{"formula": "Zr4O7F", "sg": "No. 215", "xc": "r2SCAN", "theoretical energy gap [eV]": 0.00}
{"formula": "BeS2", "sg": "No. 205", "xc": "HSE06", "ε_s": 20.4}
{"formula": "Li2BeGeS4", "sg": "Pna21", "xc": "r2SCAN", "theoretical density [g/cm3]": 2.52, "E_compound − E_competing phases [meV atom⁻¹]": 8, "atomization energy per atom [eV/atom]": 3.91}
{"formula": "Nb(BO3)(TeO3)", "sg": "No. 143", "xc": "r²SCAN, static, by perturbation theory", "powder-averaged static SHG coefficient [pm/V]": 9.52, "maximum static SHG coefficient for parallel polarizations [pm/V]": 12.43}
{"formula": "LiTi2O4", "sg": "No. 44", "xc": "r2SCAN", "theoretical density [g/cm3]": 3.98, "E_compound − E_competing phases [meV atom⁻¹]": 37, "total DOS at the Fermi energy [per eV per atom]": 0.20}
{"formula": "ThAu2", "sg": "P6/mmm", "xc": "anisotropic Eliashberg theory in r²SCAN", "anisotropic Eliashberg T_c (r2SCAN) [K]": 0.1}
{"formula": "Mg3GeTe4", "sg": "No. 166", "xc": "r²SCAN+rVV10", "theoretical density [g/cm3]": 5.19, "E_compound − E_competing phases [meV atom⁻¹]": 51, "atomization energy per atom [eV/atom]": 3.18}
{"formula": "Ti2TlC", "sg": "No. 166", "xc": "the Boltzmann equation for a metal (on r²SCAN's electron-phonon coupling, with PBEsol's spin-orbit correction)", "electron MFP at 300 K (r²SCAN, incl. SOC correction if any) [nm]": 12.0, "phonon contribution to the electrical resistivity at 300 K [μΩ·cm]": 15.36, "r2SCAN square-wire resistivity ρ (w = 8 nm, T = 300 K, any SOC correction included) [μΩ·cm]": 22.3, "Drude momentum relaxation time of electrons at 300 K in r2SCAN, with any spin-orbit coupling correction included [fs]": 22.4, "resistivity along the most resistive direction divided by that along the least resistive (r²SCAN, any spin-orbit correction included)": 3.45, "phonon-limited resistivity at 300 K along the most conductive direction (r2SCAN, with any spin-orbit correction) [μΩ·cm]": 11.72}
{"formula": "Li3Mn3Ge2", "sg": "No. 115", "xc": "r2SCAN", "bulk modulus K [GPa]": 63}
{"formula": "LaSb3Te7Se2", "sg": "C2221", "xc": "HSE06", "theoretical minimum direct energy gap [eV]": 1.36, "theoretical band gap with SOC [eV]": 1.04}
{"formula": "aluminum niobate", "sg": "No. 109", "xc": "a fit to the RPA's screening (on r²SCAN's bands)", "reciprocal screening length [Å⁻¹]": 1.45}
{"formula": "ScSbTe", "sg": "No. 129", "case": "spin-orbit: if heavy", "xc": "the bands' velocities (r²SCAN, with PBEsol's spin-orbit correction)", "Drude plasma frequency from r2SCAN, SOC-corrected where applicable [eV]": 3.73}
{"formula": "KSiB3", "sg": "R-3m", "case": "(0001) surface", "xc": "r²SCAN+rVV10", "surface energy per unit area [J/m2]": 1.04}
{"formula": "SrLaAlSiO6", "sg": "No. 216", "case": "temperature: 300", "xc": "r2SCAN", "lattice thermal conductivity along the most conductive direction at 300 K (BTE, r2SCAN) [W/(m K)]": 13.16, "mean κ_lat at 300 K with no phonon–isotope scattering (r2SCAN phonon BTE) [W/(m K)]": 13.26, "4ph scattering rate Γ_4ph normalised by the total rate for heat-carrying modes at 300 K (BTE with r2SCAN force constants) [%]": 5.0, "r2SCAN BTE mean free path Λ_50 at 50% thermal conductivity accumulation at 300 K [nm]": 36.8, "κ_L along a at 300 K (BTE, r2SCAN) [W/(m K)]": 13.16, "b-axis κ_l at T = 300 K obtained by solving the BTE with the r²SCAN functional [W/(m K)]": 13.16}
{"formula": "CaZn2Si2", "sg": "No. 139", "xc": "r2SCAN", "spin polarization P of the electric current (P < 0 for minority spin) [%]": 0.00, "minimum plasma frequency over all directions [eV]": 3.44, "free-carrier plasma frequency along the direction where it is highest [eV]": 4.31, "resistivity–MFP product [10⁻¹⁶ Ω m²]": 27.4, "best-axis ρλ product [10⁻¹⁶ Ω m²]": 25.2, "ρ_0λ along the worst transport axis [10⁻¹⁶ Ω m²]": 33.1}
{"formula": "CsGa2Al2Sb3Te2", "sg": "P-4m2", "xc": "r²SCAN+rVV10", "cell volume per atom [Å³/atom]": 31.7}
{"formula": "Na4SrBi2", "sg": "No. 141", "xc": "an independent-particle absorption spectrum (r²SCAN, shifted to HSE06+D3's gap)", "theoretical absorption onset offset E_onset − E_g [eV]": 0.11}
{"formula": "Li8CuAg2AuSb4", "sg": "No. 121", "xc": "r2SCAN", "ΔE_f [eV/atom]": -0.52}
{"formula": "ScAlTeO6", "sg": "No. 149", "case": "temperature: 300", "xc": "PBEsol", "maximum directional κ_lat at T = 300 K from the phonon BTE with PBEsol force constants [W/(m K)]": 13.41, "κ_l,avg (300 K, isotopically pure, BTE, PBEsol) [W/(m K)]": 12.42, "four-phonon scattering fraction for heat-carrying phonons at 300 K (BTE, PBEsol) [%]": 2.5, "thermal-conductivity-weighted median phonon mean free path Λ_50 at 300 K (Boltzmann transport, PBEsol) [nm]": 44.5, "κ_lat (a axis, 300 K, PBEsol BTE) [W/(m K)]": 13.41, "lattice thermal conductivity along the b axis at 300 K from the Boltzmann transport equation with PBEsol [W/(m K)]": 13.41}
{"formula": "MgTaN2", "sg": "No. 194", "xc": "r²SCAN, from the optical spectrum", "Drude plasma frequency [eV]": 2.66}
{"formula": "distrontium cerate", "sg": "No. 61", "xc": "r2SCAN", "cell volume per atom [Å³/atom]": 17.2}
{"formula": "AgCuCdAlSe4", "sg": "No. 82", "xc": "r²SCAN+rVV10", "net magnetization [μB/atom]": 0.00}
{"formula": "CuGaGe2P4", "sg": "No. 111", "xc": "r²SCAN+rVV10", "cell volume per atom [Å³/atom]": 19.2}
{"formula": "AcVO4", "sg": "No. 14", "case": "temperature: 600, mass of: Ac, mass: 138.9", "xc": "Boltzmann equation in r²SCAN+U, with Ac's mass set to 138.9", "relative coherence contribution to the lattice thermal conductivity at 600 K (BTE, r2SCAN+U, mass of one element modified) [%]": 32.72, "four-phonon scattering fraction for heat-carrying phonons at 600 K (BTE, r2SCAN+U, one element's mass changed) [%]": 15.1, "κ-weighted median phonon MFP at 600 K with mass substitution on one element (Boltzmann transport, r2SCAN with Hubbard U) [nm]": 6.6, "r²SCAN+U phonon BTE thermal conductivity in the a direction at 600 K with a modified mass for one atomic species [W/(m K)]": 1.42, "κ_lat,b(600 K) from r²SCAN+U BTE calculations with the mass of one atomic species changed [W/(m K)]": 1.48, "lattice thermal conductivity along the c axis at 600 K (BTE, r2SCAN+U, one element's mass altered) [W/(m K)]": 1.81}